DFT results

Compound  Space group  Method  Result
BaMgIrIn2  P4/mmm  r²SCAN  Ba local moment 0.12 μ_B; Ir local moment 0.16 μ_B
ScNi$_4$Sn$_6$  #121  r²SCAN  ΔE$_f$ -0.2 eV per atom
Pb2RhF8  P-1  r²SCAN  Rh-site μ$_{spin}$ magnitude (incl. SOC) 0.56 μ_B; net spin moment μ$_S$ from a spin-orbit calculation 0.98 μB per formula unit
RhZnAl2  I-4m2  r²SCAN  NN Rh–Al separation 2.65 Å; NN Zn–Al separation 2.65 Å
Mn$_{15}$SnO$_{24}$  #148  r2SCAN+U  ⟨V$_{Bader}$⟩(Mn) 8.6 Å3; ⟨V$_{Bader}$⟩(Sn) 9.7 Å3; ⟨V$_{Bader}$⟩(O) 12.3 Å3
Zr$_3$Ti$_3$SiAs$_2$  #189  r²SCAN  mean Bader effective charge Q$_B$ of Zr 1.14 e; mean Bader effective charge Q$_B$ of Ti 0.97 e; mean Bader effective charge Q$_B$ of Si -2.40 e; mean Bader effective charge Q$_B$ of As -1.98 e
K$_4$CaMn$_3$F$_{12}$  #229  r2SCAN+U  EFG tensor eigenvalue V$_{zz}$ for K 0.54 ×10²¹ V/m²; electric field gradient asymmetry η at the potassium nucleus 0.00; modulus of the potassium nuclear quadrupole coupling e²Qq/h 0.793 MHz; position of the highest-frequency peak in the potassium NQR spectrum 0.396 MHz; EFG tensor eigenvalue V$_{zz}$ for Ca 0.00 ×10²¹ V/m²; EFG tensor eigenvalue V$_{zz}$ for Mn -1.88 ×10²¹ V/m²
YRhIrB$_2$  #119  r²SCAN  R(450 nm) 41 %; R(550 nm) 42 %; R(633 nm) 45 %; R(650 nm) 47 %
SrMg2AuZn  I4mm  r²SCAN  mean Bader effective charge Q$_B$ of Sr 1.38 e; mean Bader effective charge Q$_B$ of Mg 1.32 e; mean Bader effective charge Q$_B$ of Au -2.38 e; mean Bader effective charge Q$_B$ of Zn -1.64 e
Bi$_2$SnTe$_4$  #166  r2SCAN+rVV10 shifted to the HSE06 gap  calculated absorption threshold measured from the band-gap energy 0.18 eV; photon energy at which the direct absorption coefficient reaches 10 μm⁻¹ 1.17 eV; α$_{dir}$(589 nm) 100 per μm; ideal PCE at 0.5 μm absorber thickness (direct transitions only) 24.2 %
NaPu2F8  P-1, no. 2  r²SCAN  Pu local moment 4.01 μ_B
Ca$_3$Ni$_6$RuB$_2$  #166  r²SCAN  Re(ε) at 633 nm -7.2; ε$_2$ at 633 nm 16
La$_2$MoC$_2$  #62  r²SCAN  interband imaginary permittivity ε″ at 3 eV 11; interband imaginary permittivity ε″ at 5 eV 7.5
BaSr$_2$F$_7$  #12  r²SCAN  ⟨V$_{Bader}$⟩(Ba) 23.4 Å3; ⟨V$_{Bader}$⟩(Sr) 17.0 Å3; ⟨V$_{Bader}$⟩(F) 16.2 Å3
Mg$_2$Ni$_5$Si$_4$  #69  r²SCAN  EFG tensor eigenvalue V$_{zz}$ for Mg 0.67 ×10²¹ V/m²; electric field gradient asymmetry η at the magnesium nucleus 0.19; modulus of the magnesium nuclear quadrupole coupling e²Qq/h 3.20 MHz; position of the highest-frequency peak in the magnesium NQR spectrum 0.953 MHz; EFG tensor eigenvalue V$_{zz}$ for Si -6.30 ×10²¹ V/m²; electric field gradient asymmetry η at the silicon nucleus 0.35
Mn6NiPt  P4/mmm  r²SCAN  interband imaginary permittivity ε″ at 0.5 eV 18; interband imaginary permittivity ε″ at 0.75 eV 23; interband imaginary permittivity ε″ at 1 eV 24; interband imaginary permittivity ε″ at 1.25 eV 25; interband imaginary permittivity ε″ at 1.5 eV 26; interband imaginary permittivity ε″ at 2 eV 22